a-SiO2 terminated by OH at an areal density of 4.1 nm⁻², band of the C-C stretch of CH3 bonded to C (mixed with the N-C stretch of CH2 bonded to C and N; the lower in wavenumber of 2 such; one mode per cell) at the reacting site after the step O-H* + (O)2Hf(NEtMe)2* → (O)3Hf(NEtMe)* + HNEtMe (earlier: Hf(NEtMe)4 binds at O-H and loses NEtMe as HNEtMe, then the grafted group loses NEtMe as HNEtMe to another O-H), cell covering 1.5 square nanometres by r²SCAN+rVV10 (remark: such values missed their lab check in r2SCAN+rVV10; one small patch, and a learned potential made the glass; the product may have lower forms) => ω_harm 897 cm⁻¹, harmonic frequency with H replaced by D 743 cm⁻¹
MgO in Fm-3m, C on O's site, charge +4, C3v symmetry, local vibrational mode: the highest of 2 by DFT-r2SCAN (remark: its lab check passed, but had no case like this) => harmonic vibrational wavenumber 962 cm⁻¹, harmonic LVM frequency (defect carbon as ¹³C instead of ¹²C) 934 cm⁻¹
bare Mo(110), band of the antisymmetric C-H stretch of CH3 bonded to three Mo (the lower in wavenumber of 2 such; one mode per cell) at the reacting site after the step NMe2* → NMe* + CH3* (earlier: NMe2 is adsorbed alone), 1.1 nm² cell by r²SCAN+rVV10 (remark: such values missed their lab check in r2SCAN+rVV10; the product may have lower forms) => ω_harm 2773 cm⁻¹, anharmonic frequency (Morse estimate) 2619 cm⁻¹, harmonic frequency with H replaced by D 2045 cm⁻¹
zinc-blende indium(III) phosphide, Be on the In site complexed with Sn on the In site, charge 0, Cs symmetry, local vibrational mode: the 5th highest of 6, in a phonon gap by DFT-r2SCAN (remark: its lab check passed, but had no case like this) => harmonic vibrational wavenumber 244 cm⁻¹
tungstenite (tungsten disulphide) in P6_3/mmc, Cl on the S site complexed with a H interstitial defect, 2H polytype, at the measured lattice, charge -1, Cs symmetry, local vibrational mode: the highest of 5, mainly a stretch of W-H by DFT-PBEsol => harmonic vibrational wavenumber 1348 cm⁻¹
amorphous InGaZnO4 with 6.9 OH per nm², band of the umbrella of SiH3 bonded to O (mixed with the antisymmetric deformation of SiH3 bonded to O; one mode per cell) at the reacting site before the step O-H* + O-SiH3* → (O)2SiH2* + H2 (earlier: SiH3(NiPr2) binds at O-H and loses NiPr2 as HNiPr2), 1.2 nm² cell by rev-vdW-DF2 (remark: such values missed their lab check in r2SCAN+rVV10; one small patch, and a learned potential made the glass) => ω_harm 946 cm⁻¹
bare wurtzite ZnO(10-10), band of the Zn-O stretch of O bonded to Mo and Zn (mixed with the Zn-O stretch of O bonded to Mo and three Zn; one mode per cell) at the reacting site after the step MoO2Cl2 → MoO2Cl* + Cl*, cell covering 1.3 square nanometres by DFT-PBEsol (remark: such values missed their lab check in r2SCAN+rVV10; the product may have lower forms) => ω_harm 446 cm⁻¹
3C-gallium(III) phosphide, Be on the Ga site, charge -1, Td symmetry, local vibrational mode: the 2nd highest of 3, mostly of atoms other than the defect's Be, in a phonon gap by HSE06 at r²SCAN's lattice (remark: its lab check passed, but had no case like this) => harmonic wavenumber for a supercell of 64 lattice sites with single-k-point sampling 321 cm⁻¹
monoclinic zirconium oxide in P2_1/c, N on the O site complexed with Y on the Zr site, charge +1, at a 3-fold site of O, C1 symmetry, local vibrational mode: the only one, mainly a stretch of O-N by RPBE at r²SCAN's lattice (remark: its lab check passed, but had no case like this) => harmonic vibrational wavenumber 970 cm⁻¹
pristine Ir(111), gain peak (mostly the C-H stretch of CH bonded to two C and Pt) in the infrared difference spectrum (after less before, reacting groups only, field normal to the surface, 20 cm-1 line width) of the step Pt(MeCp)Me3 → Pt(MeCp)Me2* + Me*, cell covering 1.0 square nanometres by r²SCAN+rVV10 (remark: such values missed their lab check in r2SCAN+rVV10; other bonds also changed, which the equation doesn't show; the product may have lower forms) => ω_harm 3183 cm⁻¹
C in Fd-3m, As on C's site next to interstitial C, charge -1, Cs symmetry, local vibrational mode: the 5th highest of 5 found about its light atoms, mostly of atoms other than the defect's C by DFT-r2SCAN (remark: the defect has a further local mode, which wasn't calculated) => harmonic vibrational wavenumber 1387 cm⁻¹, harmonic LVM frequency (defect carbon as ¹³C instead of ¹²C) 1385 cm⁻¹
NH2/NH-terminated β-Si3N4(0001) (6.0 NH2 nm⁻², 6.0 NH nm⁻²), band of the antisymmetric N-H stretch of weakly hydrogen-bonded NH2 bonded to Si (one mode per cell) at the reacting site before the step N-HfCl(NH2)2* + NH3 → N-Hf(NH2)3* + HCl (earlier: HfCl4 binds at N-H and loses Cl as HCl, then NH3 replaces the grafted group's Cl with NH2, releasing HCl (twice)), cell covering 1.5 square nanometres by DFT-PBEsol (remark: such values missed their lab check in r2SCAN+rVV10) => ω_harm 3506 cm⁻¹
Ge(110) slab with H atoms on the remaining surface sites, band of the scissor of BH2 bonded to Ge (one mode per cell) at the reacting site after the step BH3(g) → BH2* + H* (at two bonded surface atoms (bare Ge and bare Ge)), cell covering 1.4 square nanometres by r²SCAN+rVV10 (remark: the product may have lower forms) => ω_harm 1117 cm⁻¹, harmonic frequency with H replaced by D 850 cm⁻¹
hexagonal La2O3 in P-3m1, Al on La's site next to Zr on La's site, charge +1, C1 but nearly Cs symmetry, local vibrational mode: the 2nd highest of 4 found about its light atoms by DFT-r2SCAN (remark: its lab check passed, but had no case like this) => harmonic vibrational wavenumber 700 cm⁻¹
pristine Rh(111), band of the antisymmetric deformation of CH3 bonded to C (the higher in wavenumber of 2 such; one mode per cell) at the reacting site before the step Et* + H* → C2H6 (earlier: C2H6 dissociates at a bond to H), cell covering 1.0 square nanometres by rev-vdW-DF2 (remark: such values missed their lab check in r2SCAN+rVV10) => ω_harm 1414 cm⁻¹
w-aluminium nitride, Sc on the Al site complexed with interstitial N, charge 0, Cs symmetry, local vibrational mode: the only one, mainly a stretch of N-N by HSE06 at r²SCAN's lattice => harmonic vibrational wavenumber 1375 cm⁻¹